{"formula": "BiGa3B4O12", "sg": "R32, No. 155", "xc": "r2SCAN", "highest polar longitudinal frequency [cm-1]": 1428}
{"formula": "rubidium hexafluorocobaltate(III)", "sg": "C2/m, No. 12", "xc": "r²SCAN+U and HSE06", "highest polar longitudinal frequency [cm-1]": 541}
{"formula": "AuCaSrSb", "sg": "F-43m, No. 216", "xc": "r²SCAN and r²SCAN+rVV10", "highest polar longitudinal frequency [cm-1]": 169}
{"formula": "SiP2Se6", "sg": "R3, No. 146", "xc": "r²SCAN and r²SCAN+rVV10", "highest polar longitudinal frequency [cm-1]": 496}
{"formula": "Ag3LiO2", "sg": "Ibam, No. 72", "xc": "r2SCAN", "highest polar longitudinal frequency [cm-1]": 533}
{"formula": "CrIn2F6", "sg": "P-1, No. 2", "xc": "r²SCAN+U and HSE06", "highest polar longitudinal frequency [cm-1]": 599}
{"formula": "BiKP2Se6", "sg": "P21, No. 4", "xc": "r²SCAN and r²SCAN+rVV10", "highest polar longitudinal frequency [cm-1]": 524}
{"formula": "Sr2Fe2OS2F2", "sg": "I4/mmm", "xc": "r²SCAN and HSE06", "highest polar longitudinal frequency [cm-1]": 544}
{"formula": "Sr3FeRhO6", "sg": "R-3c", "xc": "r²SCAN+U and HSE06", "highest polar longitudinal frequency [cm-1]": 640}
{"formula": "TlGdSe2", "sg": "R-3m", "xc": "r²SCAN+rVV10 and PBEsol", "highest polar longitudinal frequency [cm-1]": 191}
{"formula": "ordered Ba0.8Sr0.2F2", "sg": "I4/m, No. 87", "xc": "r2SCAN", "highest polar longitudinal frequency [cm-1]": 349}
{"formula": "TlDyTe2", "sg": "R-3m", "xc": "r²SCAN and r²SCAN+rVV10", "highest polar longitudinal frequency [cm-1]": 161}
{"formula": "SrTeS3", "sg": "Pna21, No. 33", "xc": "r²SCAN and r²SCAN+rVV10", "highest polar longitudinal frequency [cm-1]": 372}
{"formula": "WNa2O2F4", "sg": "Pbcn, No. 60", "xc": "r2SCAN", "highest polar longitudinal frequency [cm-1]": 990}
{"formula": "VBiCaO5", "sg": "Pbca, No. 61", "xc": "r2SCAN", "highest polar longitudinal frequency [cm-1]": 949}
{"formula": "MnRb4Br6", "sg": "R-3c, No. 167", "xc": "r²SCAN+U+rVV10 and HSE06", "highest polar longitudinal frequency [cm-1]": 175}
{"formula": "AgPSe3F6", "sg": "C2/m", "xc": "r²SCAN and r²SCAN+rVV10", "highest polar longitudinal frequency [cm-1]": 868}
{"formula": "GaBaH5", "sg": "P21, No. 4", "xc": "r2SCAN", "highest polar longitudinal frequency [cm-1]": 2013}
{"formula": "Cu2UO10P2", "sg": "C2/m, No. 12", "xc": "r²SCAN and HSE06", "highest polar longitudinal frequency [cm-1]": 1216}
{"formula": "Mo4La5O16", "sg": "P1, No. 1", "xc": "r²SCAN+U and PBEsol+U", "highest polar longitudinal frequency [cm-1]": 755}
{"formula": "LaYO3", "sg": "Ibca", "xc": "r2SCAN", "highest polar longitudinal frequency [cm-1]": 589}
{"formula": "NbCoGe", "sg": "F-43m", "xc": "r2SCAN", "highest polar longitudinal frequency [cm-1]": 349}
{"formula": "Zn2Ge2As3P", "sg": "C2, No. 5", "xc": "r2SCAN", "highest polar longitudinal frequency [cm-1]": 367}
{"formula": "ScAgP2S6", "sg": "P-31c, No. 163", "xc": "r²SCAN and r²SCAN+rVV10", "highest polar longitudinal frequency [cm-1]": 599}